Calculated properties

tetragonal AgCuRu2Mg4 in P4/mmm, 1/1 superlattice by WC -> average DOS within approximately ±0.4 eV of the Fermi level 0.506 states/eV per atom
monoclinic GaAlCo2Ir2FeHf in Pm, 2/2 superlattice by DFT (PBEsol) -> average DOS within approximately ±0.4 eV of the Fermi level 0.711 states/eV per atom, electron spin polarization in an energy window around EF -35.81 %, maximum site-projected spin moment 2.928 μ_B